Calculated properties

acid dissociation [Mn(C<sub>2</sub>H<sub>7</sub>NO)(H<sub>2</sub>O)<sub>4</sub>]²⁺ ⇌ [Mn(C<sub>2</sub>H<sub>7</sub>NO)(OH)(H<sub>2</sub>O)<sub>3</sub>]⁺ + H⁺ in water, ligand, in any protonation state: ethanolamine by ωB97M-V/C-PCM//B3LYP-D4 with no outer waters and a literature proton hydration energy (remark: the same calculation in ωB97M-V/SMD missed its lab check) -> pKa at 25 °C 9.1
aqueous-phase deprotonation step [Pt(C<sub>2</sub>O<sub>4</sub>)(H<sub>2</sub>O)<sub>2</sub>] → [Pt(C<sub>2</sub>O<sub>4</sub>)(OH)(H<sub>2</sub>O)]⁻ + H⁺, ligand, in any protonation state: oxalate by PBE0-D3(BJ)/SMD//B3LYP-D4 with no outer waters and a literature proton hydration energy (remark: the same calculation in ωB97M-V/SMD missed its lab check; the method's mean absolute error on like measurements is 4.1 log units) -> pKa at 25 °C 4.5
acid dissociation [Ni(NH<sub>2</sub>OH)(H<sub>2</sub>O)<sub>5</sub>]²⁺ ⇌ [Ni(NH<sub>2</sub>OH)(OH)(H<sub>2</sub>O)<sub>4</sub>]⁺ + H⁺ in water, ligand, in any protonation state: hydroxylamine by r²SCAN-D4/SMD//B3LYP-D4 with no outer waters and a literature proton hydration energy (remark: the same calculation in ωB97M-V/SMD missed its lab check; the method's mean absolute error on like measurements is 4.0 log units) -> pKa at 25 °C 5.4
conversion of aqueous [Zr(C<sub>4</sub>H<sub>4</sub>O<sub>6</sub>)(H<sub>2</sub>O)<sub>6</sub>]²⁺ to [Zr(C<sub>4</sub>H<sub>4</sub>O<sub>6</sub>)(OH)(H<sub>2</sub>O)<sub>4</sub>]⁺ and H⁺ accompanied by loss of one H<sub>2</sub>O, ligand, in any protonation state: L-tartrate by ωB97M-V/SMD//B3LYP-D4 with no outer waters and a literature proton hydration energy (remark: this method missed its lab check; the method's mean absolute error on like measurements is 4.1 log units) -> pKa at 25 °C -2.4, standard Gibbs energy of reaction at 25 °C -13.6 kJ/mol
aqueous-phase conversion of [Pt(C<sub>2</sub>H<sub>3</sub>O<sub>2</sub>)(H<sub>2</sub>O)<sub>3</sub>]⁺ to [Pt(C<sub>2</sub>H<sub>3</sub>O<sub>2</sub>)(OH)(H<sub>2</sub>O)<sub>2</sub>] with release of H⁺, ligand, in any protonation state: acetate by ωB97M-V/SMD//B3LYP-D4 with 12 explicit outer waters (remark: this method missed its lab check; the method's mean absolute error on like measurements is 1.6 log units) -> pKa at 25 °C 1.5, standard Gibbs energy of reaction at 25 °C 8.7 kJ/mol
aqueous-phase deprotonation step [Hf(C<sub>6</sub>H<sub>4</sub>O<sub>2</sub>)<sub>2</sub>(H<sub>2</sub>O)<sub>3</sub>] → [Hf(C<sub>6</sub>H<sub>4</sub>O<sub>2</sub>)<sub>2</sub>(OH)(H<sub>2</sub>O)<sub>2</sub>]⁻ + H⁺, ligand, in any protonation state: catecholate by ωB97M-V/SMD//B3LYP-D4 with no outer waters and a literature proton hydration energy (remark: this method missed its lab check; the method's mean absolute error on like measurements is 4.1 log units) -> pKa at 25 °C 2.0, standard Gibbs energy of reaction at 25 °C 11.6 kJ/mol
acid dissociation [Cr(C<sub>5</sub>H<sub>7</sub>O<sub>2</sub>)(H<sub>2</sub>O)<sub>4</sub>]²⁺ ⇌ [Cr(C<sub>5</sub>H<sub>7</sub>O<sub>2</sub>)(OH)(H<sub>2</sub>O)<sub>3</sub>]⁺ + H⁺ in water, ligand, in any protonation state: acetylacetonate by ωB97M-V/C-PCM//B3LYP-D4 with no outer waters and a literature proton hydration energy (remark: the same calculation in ωB97M-V/SMD missed its lab check) -> pKa at 25 °C -4.4
aqueous-phase deprotonation [Ba(NH<sub>3</sub>)(H<sub>2</sub>O)<sub>8</sub>]²⁺ → [Ba(NH<sub>3</sub>)(OH)(H<sub>2</sub>O)<sub>5</sub>]⁺ + H⁺ + 2 H<sub>2</sub>O by PBE0-D3(BJ)/SMD//B3LYP-D4 with 12 explicit outer waters (remark: the same calculation in ωB97M-V/SMD missed its lab check; the method's mean absolute error on like measurements is 2.2 log units) -> pKa at 25 °C 12.6
acid dissociation [Zr(C<sub>6</sub>H<sub>6</sub>O<sub>7</sub>)(H<sub>2</sub>O)<sub>5</sub>]²⁺ ⇌ [Zr(C<sub>6</sub>H<sub>5</sub>O<sub>7</sub>)(H<sub>2</sub>O)<sub>5</sub>]⁺ + H⁺ in water, ligand, in any protonation state: citrate by LC-ωPBE-D3(BJ)/SMD//B3LYP-D4 with no outer waters and a literature proton hydration energy (remark: the same calculation in ωB97M-V/SMD missed its lab check; the method's mean absolute error on like measurements is 4.1 log units) -> pKa at 25 °C -1.8
[Y(NH<sub>2</sub>OH)(H<sub>2</sub>O)<sub>7</sub>]³⁺ ⇌ [Y(NH<sub>2</sub>O)(H<sub>2</sub>O)<sub>6</sub>]²⁺ + H<sub>2</sub>O + H⁺ (aq), ligand, in any protonation state: hydroxylamine by PBE0-D3(BJ)/SMD//B3LYP-D4 with no outer waters and a literature proton hydration energy (remark: the same calculation in ωB97M-V/SMD missed its lab check; the method's mean absolute error on like measurements is 4.1 log units) -> pKa at 25 °C 6.1
aqueous-phase deprotonation step [TaF<sub>2</sub>(OH)<sub>3</sub>(H<sub>2</sub>O)] → [TaOF<sub>2</sub>(OH)<sub>2</sub>(H<sub>2</sub>O)]⁻ + H⁺ by r²SCAN-D4/SMD//B3LYP-D4 with 12 explicit outer waters (remark: the same calculation in ωB97M-V/SMD missed its lab check; the method's mean absolute error on like measurements is 2.6 log units) -> pKa at 25 °C 2.1
acid dissociation [Cr(CH<sub>3</sub>N<sub>5</sub>)(OH)(H<sub>2</sub>O)<sub>4</sub>]²⁺ ⇌ [Cr(CH<sub>3</sub>N<sub>5</sub>)(OH)<sub>2</sub>(H<sub>2</sub>O)<sub>3</sub>]⁺ + H⁺ in water, ligand, in any protonation state: 5-aminotetrazolate by PBE0-D3(BJ)/SMD//B3LYP-D4 with 12 explicit outer waters (remark: the same calculation in ωB97M-V/SMD missed its lab check; the method's mean absolute error on like measurements is 2.2 log units) -> pKa at 25 °C 5.9
aqueous-phase conversion of [Mg(C<sub>3</sub>H<sub>3</sub>O<sub>4</sub>)(H<sub>2</sub>O)<sub>4</sub>]⁺ to [Mg(C<sub>3</sub>H<sub>2</sub>O<sub>4</sub>)(H<sub>2</sub>O)<sub>4</sub>] with release of H⁺, ligand, in any protonation state: malonate by r²SCAN-D4/SMD//B3LYP-D4 with no outer waters and a literature proton hydration energy (remark: the same calculation in ωB97M-V/SMD missed its lab check; the method's mean absolute error on like measurements is 4.0 log units) -> pKa at 25 °C 2.2
H⁺-releasing reaction of aqueous [CeF5(H2O)2]⁻ to [CeF5(OH)]²⁻ + H2O + H⁺ by r²SCAN-D4/SMD//B3LYP-D4 with no outer waters and a literature proton hydration energy (remark: the same calculation in ωB97M-V/SMD missed its lab check; the method's mean absolute error on like measurements is 4.0 log units) -> pKa at 25 °C 9.2
aqueous-phase deprotonation step [Ag(CH<sub>2</sub>N<sub>5</sub>)(H<sub>2</sub>O)] → [Ag(CH<sub>2</sub>N<sub>5</sub>)(OH)]⁻ + H⁺, ligand, in any protonation state: 5-aminotetrazolate by PBE0-D3(BJ)/SMD//B3LYP-D4 with no outer waters and a literature proton hydration energy (remark: the same calculation in ωB97M-V/SMD missed its lab check; the method's mean absolute error on like measurements is 4.1 log units) -> pKa at 25 °C 11.8
the aqueous equilibrium [Ag(C2H7NO)(H2O)]⁺ ⇌ [Ag(C2H7NO)(OH)] + H⁺, ligand, in any protonation state: ethanolamine by DLPNO-CCSD(T)/CBS//B3LYP-D4 plus ωB97M-V/SMD solvation with no outer waters and a literature proton hydration energy (remark: the same calculation in ωB97M-V/SMD missed its lab check; the method's mean absolute error on like measurements is 4.4 log units) -> pKa at 25 °C 10.7